First-principles data

Crystal  Space group  System  Theory  Remark  Result  expt.
Cu2 Ga1 Mn1  No. 225  (110) facet, 8.3 Å thin film  HSE  -  electronic DOS in a window of about ±0.2 eV centered on the Fermi energy 0.299 states/eV per atom; largest local magnetic moment (spin contribution) 4.410 Bohr magnetons  -
As1 Sn3 Te2  No. 12  -  HSE  doubtful: it includes the strain energy of another functional's geometry  ΔHf -0.14 eV/atom  -
BaInCrF6  P3m1  Hg substituting for In, 1 in 6  r2SCAN+rVV10  -  largest local magnetic moment (spin contribution) 2.538 Bohr magnetons  -
Al2 Lu1 Ni1  No. 63  -  r2SCAN+rVV10  -  ΔHf -0.69 eV/atom  -
WMoTe2SSe  -  sheet  GGA-PBEsol  doubtful  electron affinity 3.75 eV  -
Ti2OsRu3Si2  Pn-3m  -  optB86b-vdW  doubtful: it includes the strain energy of another functional's geometry  ΔHf -0.81 eV/atom  -
UH2O4  Cmce  N substituting for O (2-fold site), 1 in 24  GGA-PBEsol  -  net magnetic moment of the simulation cell (spin only) 1 Bohr magnetons  -
Pd9 Pt1 Sn2  No. 123  point defect In_Sn, 1 out of 4  GGA-PBEsol  -  substitution energy 0.21 eV  -
Mo1 N3 Zr2  No. 12  neutral point defect V_N (site 2 of 4), 36 atoms/cell  HSE  -  electronic DOS in a window of about ±0.4 eV centered on the Fermi energy 0.232 states/eV per atom  -
NiAs-type magnesium telluride  -  -  GW (G0W0@r2SCAN)  -  computed widest gap in the density of states around EF 1.596 eV; computed gap between the highest occupied and lowest unoccupied levels 1.596 eV  MgTe (phase not stated): band gap 3.5 eV (approximate value)
TiNb2C2  C2/c  Ag substituting for Ti, 1 in 6  BLYP  doubtful: it includes the strain energy of another functional's geometry  substitution energy 4.00 eV  -
B11 TiAg  -  -  LDA  -  electronic DOS in a window of about ±0.4 eV centered on the Fermi energy 0.609 states/eV per atom  -
L12-ordered CrPt3  -  point defect Nb_Pt, 1 out of 24  HSE  -  electronic DOS in a window of about ±0.4 eV centered on the Fermi energy 0.536 states/eV per atom; spin polarization around the Fermi energy 22.01 %; net magnetic moment of the simulation cell (spin only) 29.13 Bohr magnetons; largest local magnetic moment (spin contribution) 3.409 Bohr magnetons  -
Fe2 Ge1 Mn1 N1  No. 140  (100) facet, 7.7 Å thin film  PBEsol+DMFT  not the ground state  maximum long-time d-shell magnetic moment in the paramagnetic phase 2.193 Bohr magnetons; maximum equal-time d-shell moment 2.768 Bohr magnetons  -
C4 Mo1 Nb2 W1  No. 156  (11-20) facet, 7.4 Å thin film  GGA-PBEsol  -  γ_surf 3.25 J/m^2  -
bismuth diselenide  No. 12  ultrathin sheet, number of layers: 1  LDA  -  computed minimum vertical band gap 1.208 eV  -
Cd3 Se1 Te2  No. 115  point defect I_Te (site 2 of 3), 1 out of 8  HSE  -  substitution energy 1.11 eV  -
Al2 As6 Ga1 In3  No. 8  point defect Ge_In (site 2 of 3), 1 out of 9  HSE  -  computed widest gap in the density of states around EF 0.870 eV; computed gap between the highest occupied and lowest unoccupied levels 0.000 eV  -
Mo3 Si3 Ti2  No. 72  -  MACE-MPA-0 (machine-learned potential)  -  atomic volume 14.6 Å³ per atom  -
Fe4 Si2 Y1  No. 136  -  r²SCAN  doubtful: it relaxed to a cell whose proportions differ from the given one's by over 8%  net magnetization 1.35 Bohr magnetons per atom  -
ordered Sn0.125Si0.375Ge0.5  No. 42  -  r²SCAN  -  lattice constant a 8.044 Å; lattice constant b 16.07 Å; unit-cell edge length c 11.36 Å  -
SrAuP  P213  (001) surface, 13.1 Å film  rev-vdW-DF2  -  E_vac − E_VBM 3.91 eV  -
Mg1 Na2 Se4 Zr1  No. 10  neutral point defect V_Se (next to 1 Mg, 3 Na and 2 Zr), 32-atom cell, chemical potentials of the pure elements  GGA-PBEsol  -  defect formation enthalpy ΔHf 2.97 eV  -
Tl4Br3At  Cmmm  Pb substituting for Tl (next to 2 At and 4 Br), 1 in 16  GGA-PBEsol  -  substitution energy 1.06 eV  -